When ScAl2CON (R3m, No. 160) is calculated with AFQMC on cohesion (with the RPA's size correction), the atomisation energy per atom calculated with AFQMC is 6.20 eV atom⁻¹ and the relative correlation contribution to the cohesive energy is 32 %.
We ran AFQMC on cohesion (with the RPA's size correction) on delafossite silver indium oxide and found that its atomisation energy per atom calculated with AFQMC is 3.99 eV atom⁻¹ and its relative correlation contribution to the cohesive energy is 50 %.
When SrHgO2 (R-3m) is calculated with AFQMC on cohesion (with the RPA's size correction), the atomisation energy per atom calculated with AFQMC is 3.78 eV atom⁻¹ and the relative correlation contribution to the cohesive energy is 47.3 %.
When antifluorite potassium monoxide is calculated with AFQMC on cohesion (with the RPA's size correction), the atomisation energy per atom calculated with AFQMC is 2.66 eV atom⁻¹ and the relative correlation contribution to the cohesive energy is 57 %. When it is measured, the cohesive energy is 185 kcal/mol, or 2.67 eV per atom (298 K).
We ran AFQMC on cohesion (with the RPA's size correction) on Ruddlesden–Popper Ba3Sn2O7 and found that its atomisation energy per atom calculated with AFQMC is 5.209 eV atom⁻¹ and its relative correlation contribution to the cohesive energy is 40 %.
When BaSrYBiO6 (F-43m, No. 216) is calculated with AFQMC on cohesion (with the RPA's size correction), the atomisation energy per atom calculated with AFQMC is 5.356 eV atom⁻¹ and the relative correlation contribution to the cohesive energy is 42 %.
We ran AFQMC on cohesion (with the RPA's size correction) on AgAlTe2 (silver aluminium telluride) (I-42d, No. 122) and found that its atomisation energy per atom calculated with AFQMC is 3.256 eV atom⁻¹ and its relative correlation contribution to the cohesive energy is 45 %.
When As2Cl (C2/m) is calculated with AFQMC on cohesion (with the RPA's size correction), the atomisation energy per atom calculated with AFQMC is 2.76 eV atom⁻¹ and the relative correlation contribution to the cohesive energy is 69 %.
When KInTe2 (I4/mcm, No. 140) is calculated with AFQMC on cohesion (with the RPA's size correction), the atomisation energy per atom calculated with AFQMC is 2.914 eV atom⁻¹ and the relative correlation contribution to the cohesive energy is 43 %.
When BaSn2Br6 (P-31m, No. 162) is calculated with AFQMC on cohesion (with the RPA's size correction), the atomisation energy per atom calculated with AFQMC is 3.308 eV atom⁻¹ and the relative correlation contribution to the cohesive energy is 36 %.
When RbNa2P (Fm-3m, No. 225) is calculated with AFQMC on cohesion (with the RPA's size correction), the atomisation energy per atom calculated with AFQMC is 1.98 eV atom⁻¹ and the relative correlation contribution to the cohesive energy is 57.8 %.
When AgF (silver monofluoride) (F-43m, No. 216) is calculated with AFQMC on cohesion (with the RPA's size correction), the atomisation energy per atom calculated with AFQMC is 2.85 eV atom⁻¹ and the relative correlation contribution to the cohesive energy is 38.7 %. As measured, AgF (Fm-3m) has a cohesive energy of 2.95 eV per atom (six-coordinate structure).